First-principles data

| Formula | Case | Theory | Remark | Log10 of the uptake rate on Mo(110) over that on bare Al2O3 (550 °C) |
|---|---|---|---|---|
| bare Mo(110) versus bare amorphous Al2O3 | initial uptake of MoCl5 after the inhibitor (dimethylamino)trimethylsilane (100 Pa; a full layer wherever it stays), P_prec = 10 Pa | transition-state theory on r²SCAN+rVV10 (no better than guessing on published processes) | this method missed its lab check on sticking probabilities; first steps on ideal surfaces, not a film's selectivity; one patch of a glass that a learned potential made; this approach missed its lab check on selectivity; uptake on Mo(110) may be too high | 0.0 |